Q: What does r²SCAN give for Cr3MoN (Pm-3m)?
A: The normalized volume derivative of the magnetic moment, (V/M)(dM/dV) is 3.68 and the inverse volume compressibility is 178 GPa.

Task: estimate the r²SCAN result for FeIr3 (Cmmm).
Answer: normalized volume derivative of the magnetic moment, (V/M)(dM/dV) 0.63 and inverse volume compressibility 310 GPa

Q: What does r²SCAN give for Ga2MnTi8 (Immm)?
A: The normalized volume derivative of the magnetic moment, (V/M)(dM/dV) is 3.95 and the inverse volume compressibility is 106 GPa.

Q: What does r²SCAN give for Pt7MnSi2 (I4/mmm)?
A: The normalized volume derivative of the magnetic moment, (V/M)(dM/dV) is 0.26 and the inverse volume compressibility is 223 GPa.

Task: estimate the r²SCAN result for GaFeSc (Imma).
Answer: normalized volume derivative of the magnetic moment, (V/M)(dM/dV) 1.20 and inverse volume compressibility 104 GPa

Task: estimate the r²SCAN result for Ga4MnCa (Pmma).
Answer: normalized volume derivative of the magnetic moment, (V/M)(dM/dV) 1.18 and inverse volume compressibility 55.4 GPa

Task: estimate the r²SCAN result for IrNbTi2 (Ama2).
Answer: normalized volume derivative of the magnetic moment, (V/M)(dM/dV) 1.39 and inverse volume compressibility 197 GPa

Task: estimate the r²SCAN result for Ga2Fe2LaC (P4/mmm).
Answer: normalized volume derivative of the magnetic moment, (V/M)(dM/dV) 1.11 and inverse volume compressibility 118 GPa

Task: estimate the r²SCAN result for Sc2MnC2 (C2/m).
Answer: normalized volume derivative of the magnetic moment, (V/M)(dM/dV) 1.45 and inverse volume compressibility 116 GPa

Q: What does r²SCAN give for Cr2AsP (Pmmn)?
A: The normalized volume derivative of the magnetic moment, (V/M)(dM/dV) is 0.86 and the inverse volume compressibility is 104 GPa.

Q: What does r²SCAN give for AlMoMn2 (Fm-3m)?
A: The normalized volume derivative of the magnetic moment, (V/M)(dM/dV) is 1.10 and the inverse volume compressibility is 132 GPa.

Task: estimate the r²SCAN result for CuCoYGe2 (I-4m2).
Answer: normalized volume derivative of the magnetic moment, (V/M)(dM/dV) 0.87 and inverse volume compressibility 114 GPa

Q: What does r²SCAN give for Pt2Rh3Fe4 (C2/m)?
A: The normalized volume derivative of the magnetic moment, (V/M)(dM/dV) is 0.39 and the inverse volume compressibility is 216 GPa.

Q: What does r²SCAN give for A15 PdV3?
A: The normalized volume derivative of the magnetic moment, (V/M)(dM/dV) is 4.36 and the inverse volume compressibility is 183 GPa.

Task: estimate the r²SCAN result for Y4Ga3Sn (Pmm2).
Answer: normalized volume derivative of the magnetic moment, (V/M)(dM/dV) 0.05 and inverse volume compressibility 71.8 GPa

Q: What does r2SCAN+rVV10 give for Bi2FeHo6 (P-62m) (remark: 4f moments left out)?
A: The normalized volume derivative of the magnetic moment, (V/M)(dM/dV) is 0.56 and the inverse volume compressibility is 62.1 GPa.

Q: What does r²SCAN give for Y3AgGa (Cmcm)?
A: The normalized volume derivative of the magnetic moment, (V/M)(dM/dV) is -0.63 and the inverse volume compressibility is 60.7 GPa.

Task: estimate the r²SCAN result for Ir2CuO6 (P42/mnm).
Answer: normalized volume derivative of the magnetic moment, (V/M)(dM/dV) 2.58 and inverse volume compressibility 236 GPa

Q: What does r²SCAN give for FeWB2 (Amm2)?
A: The normalized volume derivative of the magnetic moment, (V/M)(dM/dV) is 2.24 and the inverse volume compressibility is 278 GPa.

Q: What does r²SCAN give for GaLa5 (C2/m)?
A: The normalized volume derivative of the magnetic moment, (V/M)(dM/dV) is 6.85 and the inverse volume compressibility is 26.8 GPa.

Task: estimate the r²SCAN result for AuNi2Ta (I-4m2).
Answer: normalized volume derivative of the magnetic moment, (V/M)(dM/dV) 12.3 and inverse volume compressibility 226 GPa

Q: What does r²SCAN give for Os4EuB4 (P42/n)?
A: The normalized volume derivative of the magnetic moment, (V/M)(dM/dV) is 0.24 and the inverse volume compressibility is 258 GPa.

Task: estimate the r²SCAN result for Mn2FePt9 (P4/mmm).
Answer: normalized volume derivative of the magnetic moment, (V/M)(dM/dV) 0.40 and inverse volume compressibility 235 GPa

Q: What does r²SCAN give for Ga9Co2Y3 (Immm)?
A: The normalized volume derivative of the magnetic moment, (V/M)(dM/dV) is 2.48 and the inverse volume compressibility is 95.3 GPa.

Q: What does r²SCAN give for FeLuC2 (Amm2)?
A: The normalized volume derivative of the magnetic moment, (V/M)(dM/dV) is 1.39 and the inverse volume compressibility is 155 GPa.

Task: estimate the r²SCAN result for MnCu4Te4 (I-42m).
Answer: normalized volume derivative of the magnetic moment, (V/M)(dM/dV) 0.56 and inverse volume compressibility 56.0 GPa

Q: What does r²SCAN give for Co4SbAs3 (Pm)?
A: The normalized volume derivative of the magnetic moment, (V/M)(dM/dV) is 13.1 and the inverse volume compressibility is 111 GPa.

Task: estimate the r²SCAN result for Ce6Mg23C (Fm-3m).
Answer: normalized volume derivative of the magnetic moment, (V/M)(dM/dV) 0.73 and inverse volume compressibility 38.6 GPa

Task: estimate the r²SCAN result for Ni3Fe5 (Cmmm).
Answer: normalized volume derivative of the magnetic moment, (V/M)(dM/dV) 0.53 and inverse volume compressibility 181 GPa

Q: What does r2SCAN+rVV10 give for VNb3Te6 (P6322)?
A: The normalized volume derivative of the magnetic moment, (V/M)(dM/dV) is 1.28 and the inverse volume compressibility is 65.1 GPa.

Task: estimate the r²SCAN result for CoRhAl2 (P4/mmm).
Answer: normalized volume derivative of the magnetic moment, (V/M)(dM/dV) 3.00 and inverse volume compressibility 198 GPa

Q: What does r²SCAN give for GaFeNb (Imma)?
A: The normalized volume derivative of the magnetic moment, (V/M)(dM/dV) is 1.60 and the inverse volume compressibility is 164 GPa.